Calculated properties

H-covered AlN(0001)-2×2 with N adatoms, reaction SiH4(g) + H* → SiH3* + H2(g) (exchange with a surface group; the molecule's H atom bonds to the surface group's H atom, and the rest of the molecule stays on the surface) at a surface N adatom, 1.00 nm² cell
functional: RPBE//r2SCAN+rVV10
remark: not checked against measurements; other bonds change too; the product isn't quite the equation's
E(separated products) − E(separated reactants): 2.51 eV
energy required to desorb the gaseous product: 0.01 eV

amorphous In-Zn oxide (In:Zn = 2:1), O atom (bonded to 2 In and 2 Zn at 2.01 to 2.19 Å), defect-free, quenched sample 1
functional: r2SCAN with semicore states
remark: such values missed their lab check; a learned potential made the glass
C_Q (e²qQ/h) of ¹⁷O: 4.15 MHz

gas-phase dissociation GeH2MeCl⁺ → GeH2Me + Cl⁺
functional: ωB97M-V//ωB97X-D3(BJ)
remark: not checked against measurements
energy of dissociation at 0 K: 7.04 eV

alumina, primary knock-on oxygen atom, corundum lattice, primary knock-on atom with 4 bonds to Al, 190-atom simulation cell at 0 K, initial velocity roughly 3° off one bond, towards the bond partner, 3° from the direction of a bonded neighbour and 120° to the c axis, impact parameter 0.1 Å for the Al atom 1.9 Å ahead, one run at a recoil energy of 42.8 eV
functional: r2SCAN molecular dynamics
kinetic energy of the primary knock-on atom at 27.92 fs: 2.56 eV
kinetic energy of the primary knock-on atom at 42.41 fs: 0.72 eV
kinetic energy of the primary knock-on atom at 63.46 fs: 0.94 eV
kinetic energy of the primary knock-on atom at 92.73 fs: 0.22 eV
kinetic energy of the primary knock-on atom at 139.77 fs: 0.30 eV
kinetic energy of the primary knock-on atom at 209.9 fs: 0.17 eV

the gas-phase reaction SiH2(NEt2)2 + HF → SiH2F(NEt2) + HNEt2
functional: ωB97M-V//PBE0-D3(BJ)
remark: not checked against measurements
enthalpy of reaction at 298 K: -87.8 kJ mol⁻¹
ΔG (298 K, 1 bar): -100 kJ mol⁻¹
ΔG (500 K, 1 bar): -109 kJ mol⁻¹
ΔG (700 K, 1 bar): -118 kJ mol⁻¹

beta-divanadium hydride (space group C2/m)
functional: rev-vdW-DF2
nearest-neighbour H-H distance: 2.649 Å
shortest hydrogen-vanadium distance: 1.786 Å
nearest-neighbour V-V distance: 2.508 Å

bare (111)-oriented iridium surface, ordered monolayer of the thiol C12H26S (R-SH → RS* + ½ H2, R = dodecyl), 3.93 molecules/nm², 1 per cell
functional: rev-vdW-DF2
remark: this kind of calculation missed its lab check
ML thickness (top atom of uncoated substrate to top atom of film, leaving out H): 12.7 Å

gaseous YMeCl2, name: dichloro(methyl)yttrium
functional: binary-encounter-Bethe (BEB) theory on Hartree-Fock orbitals with an ωB97M-V threshold
remark: not checked against measurements; Hartree-Fock's electronic state may differ from DFT's
electron-impact TICS at 70 eV: 13.6 Å²
electron-impact TICS at 100 eV: 13.0 Å²
electron-impact TICS at 200 eV: 10.1 Å²
electron-impact TICS at 500 eV: 5.80 Å²
electron-impact TICS at 1000 eV: 3.49 Å²

gas-phase dissociation SiMe2(nPr) → SiMe2 + nPr
functional: B2GP-PLYP-D3(BJ)//ωB97X-D3(BJ)
remark: not checked against measurements
bond dissociation energy D_0: 2.53 eV

gas-phase dissociative electron attachment e⁻ + 4-CF3C6H4NH2 → C7H5F3N (SMILES [NH]c1ccc(C(F)(F)F)cc1) + H⁻, parent molecule: 4-(trifluoromethyl)aniline
functional: ωB97M-V//ωB97X-D3(BJ)
remark: not checked against measurements
thermodynamic threshold energy at 0 K: 3.23 eV

low-density a-InGaZnO4 (ρ = 5.53 g/cm³), Zn atom (bonded to 4 O; 3.40 Å from the defect) at an O vacancy holding one H (charge -1; as H on metal; the missing O was bonded to 2 In, 1 Ga and 1 Zn; nearest metals Zn at 1.6 Å, In at 2.0 Å, In at 2.7 Å, Ga at 3.3 Å and Zn at 3.4 Å)
functional: DFT (r2SCAN)
remark: not checked against measurements; a learned potential made the glass; metals trap two of the electrons, and in HSE06 such forms are almost never as stable as charge +1; includes a lasting rearrangement of the glass; without the cell's charged background, about 0.2 eV higher per unit of positive charge; with the core hole its sign may differ
initial-state zinc 1s core-electron binding energy minus its mean value in the film without defects: -0.18 eV
initial-state Zn 1s core-level binding energy shift relative to the same atom in the defect-free structure: 0.14 eV

Li-for-Zn substitution at the (10-10) 180° domain wall of wurtzite-structure ZnO, IDB*-type inversion domain wall (zigzag), defect in the -1 charge state, areal defect density 1/101 Å⁻²
functional: r2SCAN+rVV10
remark: not checked against measurements; uncorrected for its images' field, which can attract the wall
binding energy of the defect to the domain wall, positive for attraction: 0.066 eV
defect energy offset between the two domains, magnitude: 0.000 eV